Task: estimate the DFT-LDA result for CdN₂Ti (I-42d).
Answer: volume 13.4 Å³ per atom

Task: estimate the sX-LDA result for C16H30Si2 (P-1) (at 2 GPa).
Answer: calculated smallest direct gap 4.380 eV

Task: estimate the r2SCAN meta-GGA result for CMg₂NSn₄ (P-3m1).
Answer: formation energy 0.50 eV per atom

Q: What does r2SCAN meta-GGA give for O₄TaTi (P2/c)?
A: The volume is 11.2 Å³ per atom.

Task: estimate the DFT (PBEsol) result for Cl₆CsIn₂La (R3).
Answer: hole mass (harmonic mean over directions) 1.288 m_e, shear modulus (Hill average) 1.94 GPa, Young's modulus (Hill average) 5.53 GPa, elastic constant C11 19.90 GPa and elastic constant C12 17.76 GPa

Q: What does r2SCAN meta-GGA give for a 2D slab of GaInSSe?
A: The lattice constant a is 3.830 Å, the lattice constant b is 10.46 Å, the mean distance to the nearest neighbour is 2.427 Å, the height between the outermost atoms is 3.136 Å, the shortest distance from Ga to its first shell of neighbours is 2.351 Å and the longest distance from Ga to its first shell of neighbours is 2.609 Å.

Task: estimate the DFT (PBEsol) result for AgAuGa₄Pt₂ (Pm).
Answer: density of states within about 0.2 eV of the Fermi level 0.265 states/eV per atom

Q: What does DFT (PBEsol) give for BiNaO₆Sn₂ (Cmm2)?
A: The volume is 13.4 Å³ per atom.

Task: estimate the DFT (PBEsol) result for Al₂AsGa₂P₃ (P3m1).
Answer: calculated band gap 1.26 eV

Task: estimate the HSE06 hybrid DFT result for Al₂GaN₅Sc₂ (R-3m).
Answer: formation energy -1.31 eV per atom

Task: estimate the mBEEF result for Co₃CuW₂ (R-3m).
Answer: magnetic moment 0.94 μB per atom

Q: What does HSE06 hybrid DFT give for NaS₂Ti (P-3m1) (remark: doubtful: a missing or small moment may come from starting with too little spin, or none)?
A: The density of states within about 0.2 eV of the Fermi level is 0.463 states/eV per atom and the mean Fermi velocity is 4.182 10⁵ m/s.

Task: estimate the vdW-DF2 result for BMg₃N₃ (P4/mmm).
Answer: elastic constant C33 259.1 GPa, elastic constant C44 41.25 GPa, Poisson's ratio (Hill average) 0.270, longitudinal speed of sound in a polycrystal 8.608 km/s, transverse speed of sound in a polycrystal 4.830 km/s and elastic Debye temperature 709.7 K

Task: estimate the DFT (PBEsol) result for GaLiNiPt (F-43m).
Answer: volume 12.5 Å³ per atom

Task: estimate the r2SCAN meta-GGA result for Fe₂GaHf₂Ir₂Tl (P-4m2).
Answer: volume 15.4 Å³ per atom

Q: What does rVV10 give for C8H8O2Te2 (P-1)?
A: The formation energy is -0.14 eV per atom.